DFT results

At the rev-vdW-DF2 level, HNMe2 adsorbed on bare TiN(111), ending in Ti (coverage 1.08 per nm², intact) (remark: at best metastable, as a reacted form is lower in r2SCAN+rVV10) shows a minimum N-Ti distance between adsorbate N and surface Ti of 2.30 Å.
At the r2SCAN+rVV10 level, SiMe2(NMe2)2 adsorbed on bare C54-TiSi2(001) (coverage 0.64 per nm², intact) (remark: the thin slab distorts; the surface is metastable, as it has a lower form) shows a minimum N-Ti distance between adsorbate N and surface Ti of 2.47 Å, a largest change in d(Si–N) from the free to the adsorbed molecule of 0.101 Å, a largest change in d(C–N) from the free to the adsorbed molecule of 0.046 Å and a largest change in d(C–H) from the free to the adsorbed molecule of 0.016 Å.